Task: estimate the DFT-PBEsol result for neutral V_K (site 2 of 2) in K3ZrTa2O9 (P-3m1) (pure-element reservoirs, 45-atom supercell).
Answer: formation energy 4.6 eV

Task: estimate the SevenNet-0 (machine-learned potential) result for a neutral Ga-on-As antisite (site 2 of 6) in In3Ga4PAs6 (P1) (28-atom cell, from the pure elements).
Answer: formation energy 1.1 eV

Task: estimate the revTPSS result for a neutral O vacancy in ZnN2O6 (Pa-3) (36-atom cell, from the pure elements) (remark: doubtful: it includes the strain energy of another functional's geometry).
Answer: formation energy 1.0 eV

Task: estimate the SevenNet-0 (machine-learned potential) result for a neutral Hf vacancy (site 2 of 3) in Hf2TiN2O3 (Amm2) (48-atom cell, from the pure elements).
Answer: formation energy 11.3 eV

Task: estimate the TM result for a neutral Na-on-Ag antisite in NaAgF4 (I4/mcm) (24-atom cell, from the pure elements) (remark: doubtful: it includes the strain energy of another functional's geometry).
Answer: formation energy 0.3 eV

Task: estimate the PBEsol+D3(BJ) result for neutral V_In in mercury indium sulfide (I4_1/amd) (pure-element reservoirs, 28-atom supercell) (remark: doubtful: it includes the strain energy of another functional's geometry).
Answer: formation energy 5.8 eV

Task: estimate the PET-OMat-S+D3(BJ) (machine-learned potential) result for a neutral As-on-Co antisite in YHfCoAs2 (P63mc) (30-atom cell, from the pure elements).
Answer: formation energy 2.6 eV

Task: estimate the DFT (r2SCAN) result for neutral V_Mo (next to 8 Mo) in Mo7Ni (Im-3m) (in the molybdenum-rich limit, using a cell of 32 atoms).
Answer: formation energy 2.9 eV

Task: estimate the DFT (r2SCAN) result for neutral Sb_As (site 1 of 2) in Ga6PAs2Sb3 (P3m1) (pure-element reservoirs, 36-atom supercell).
Answer: formation energy 0.4 eV

Task: estimate the MACE-MPA-0 (machine-learned potential) result for neutral V_Cr in CrPt4 (C2/m) (in the chromium-rich limit, using a cell of 30 atoms).
Answer: formation energy 1.8 eV

Q: What does r2SCAN+D3(BJ) give for neutral V_Hg (next to 1 Se and 3 Te) in Cd2Hg4Se3Te3 (Cm) (pure-element reservoirs, 36-atom supercell) (remark: doubtful: it includes the strain energy of another functional's geometry)?
A: The formation energy is 1.9 eV.

Task: estimate the r2SCAN+SOC result for a neutral Ta vacancy (next to 1 Ta and 7 W) in Ta3W13 (Amm2) (32-atom cell, Ta-rich) (remark: doubtful: it includes the strain energy of another functional's geometry).
Answer: formation energy 4.8 eV

Q: What does PET-OMAD-S (machine-learned potential) give for neutral Zn_Si in CaZn2AlSi (I-4m2) (pure-element reservoirs, 25-atom supercell)?
A: The formation energy is 0.0 eV.

Task: estimate the DFT (LDA) result for neutral V_As (site 3 of 7) in In5Ga2As7 (R3m) (pure-element reservoirs, 42-atom supercell) (remark: doubtful: it includes the strain energy of another functional's geometry).
Answer: formation energy 2.5 eV

Q: What does DFT-PBEsol give for neutral V_S (site 2 of 3) in ordered PbS0.5Se0.5 (Pm) (pure-element reservoirs, 24-atom supercell)?
A: The formation energy is 2.1 eV.

Q: What does DFT (r2SCAN) give for neutral V_As in ZrRhAs (F-43m) (pure-element reservoirs, 24-atom supercell)?
A: The formation energy is 4.9 eV.